* HfZrCN (P21/m): PBEsol ΔE_f -1.53 eV/atom